First-principles data

Compound  System  Functional  Remark  Minimum energy thermochemically required for the reaction at 0 K [eV]
gas-phase dissociative ionization e⁻ + Ru(tBu-dad) → Ru + tBu-dad⁺ + 2 e⁻  tBu-dad: 1,4-di-tert-butyl-1,4-diazabutadiene  B2GP-PLYP-D3(BJ)//ωB97X-D3(BJ)  not checked against measurements; a ground state's spin is unsure; an atom's spin-orbit lowering may be too small  10.89
the gas-phase dissociative electron attachment e⁻ + HfF(NH3) → HfF⁻ + NH3  -  B2GP-PLYP-D3(BJ)//ωB97X-D3(BJ)  not checked against measurements  0.92
gas-phase dissociative ionization e⁻ + SnMe2I2 → SnMe2I + I⁺ + 2 e⁻  -  ωB97M-V//ωB97X-D3(BJ)  not checked against measurements  13.06
gas-phase ion-pair formation e⁻ + PO(OMe)2 → PO(OMe)⁻ + OCH3⁺ (rearranged) + e⁻  -  ωB97M-V//ωB97X-D3(BJ)  not checked against measurements  8.69
e + Cu(OH) → Cu+ + OH- + e (ion-pair production, gas phase)  -  r²SCAN-D4//ωB97X-D3(BJ)  not checked against measurements  9.81
the gas-phase ion-pair formation e⁻ + GeMe3F → GeMe2F⁺ + CH3⁻ + e⁻  -  B2GP-PLYP-D3(BJ)//ωB97X-D3(BJ)  not checked against measurements  10.48
the gas-phase dissociative electron attachment e⁻ + PbS → Pb + S⁻  -  ωB97M-V//ωB97X-D3(BJ)  not checked against measurements; an atom's spin-orbit lowering may be too small  1.60
gas-phase ion-pair formation e⁻ + AsCl2(NEtMe) → AsCl(NEtMe)⁺ + Cl⁻ + e⁻  -  ωB97M-V//ωB97X-D3(BJ)  not checked against measurements  6.47
the gas-phase dissociative electron attachment e⁻ + C2H5Br → CH2BrCH2⁻ (as loosely held pieces) + H  parent molecule: bromoethane  r²SCAN-D4//ωB97X-D3(BJ)  not checked against measurements  1.07
gas-phase dissociative ionization e⁻ + Ru(PhEt)(C4H6) → Ru(PhEt)⁺ + 1,3-C4H6 + 2 e⁻  PhEt: ethylbenzene, ligand: butadiene  ωB97M-V//ωB97X-D3(BJ)  not checked against measurements  9.40
HfCl3⁻ formation through loss of neutral O2CH in DEA to gaseous HfCl3(O2CH)  -  ωB97M-V//ωB97X-D3(BJ)  not checked against measurements  4.35
the gas-phase dissociative ionization e⁻ + CF3NO → CF2NO⁺ (much stretched) + F + 2 e⁻  parent molecule: trifluoronitrosomethane  ωB97M-V//ωB97X-D3(BJ)  a ground state's spin is unsure; DFT may falsely share the charge between the ion's pieces  13.83
gas-phase ion-pair formation e⁻ + iPrNH2 → (CH3)2CNH2⁺ + H⁻ + e⁻  parent molecule: isopropylamine  PBE0-D3(BJ)//ωB97X-D3(BJ)  not checked against measurements  8.35
gas-phase ion-pair formation e⁻ + TiCpH → TiCp⁺ + H⁻ + e⁻  -  CCSD(T)//ωB97X-D3(BJ)  not checked against measurements  8.06
the gas-phase dissociative ionization e⁻ + ZrCl3(dmp) → ZrCl2(dmp)⁺ + Cl + 2 e⁻  dmp: 3-dimethylaminopropyl  PBE0-D3(BJ)//ωB97X-D3(BJ)  not checked against measurements  10.43
gas-phase ion-pair formation e⁻ + BMe(NEt2) → B(NEt2)⁺ + CH3⁻ + e⁻  -  r²SCAN-D4//ωB97X-D3(BJ)  not checked against measurements  10.74
gas-phase negative ion formation via e⁻ + OsS2 → OsS + S⁻  -  ωB97M-V//ωB97X-D3(BJ)  not checked against measurements; unsure, as CCSD(T) disagrees  2.50
ion-pair production in the gas phase (e + Si(SiH3)F → Si(SiH3)⁺ + F⁻ + e)  -  B2GP-PLYP-D3(BJ)//ωB97X-D3(BJ)  not checked against measurements  10.17
the gas-phase dissociative electron attachment e⁻ + NbF5(AsH3) → NbF4(AsH3)⁻ (as loosely held pieces) + F  -  r²SCAN-D4//ωB97X-D3(BJ)  not checked against measurements; a ground state's spin is unsure  4.37
gas-phase ion-pair formation e⁻ + SnHEt3 → SnHEt2⁻ + C2H5⁺ + e⁻  -  B2GP-PLYP-D3(BJ)//ωB97X-D3(BJ)  not checked against measurements  9.17
CF2CFCF2 + F⁺ + 2e⁻ channel in the electron ionization of gas-phase C3F6  parent molecule: hexafluoropropene  ωB97M-V//ωB97X-D3(BJ)  -  22.47
gas-phase dissociative ionization e⁻ + Se(OH)(OiPr) → Se(OH) + OiPr⁺ (rearranged) + 2 e⁻  -  ωB97M-V//ωB97X-D3(BJ)  not checked against measurements  8.02
the gas-phase ion-pair formation e⁻ + CS → C⁻ + S⁺ + e⁻  -  B2GP-PLYP-D3(BJ)//ωB97X-D3(BJ)  not checked against measurements  16.25
gas-phase dissociative ionization e⁻ + SiMe3(SH) → SiMe3⁺ + SH + 2 e⁻  -  PBE0-D3(BJ)//ωB97X-D3(BJ)  not checked against measurements  10.18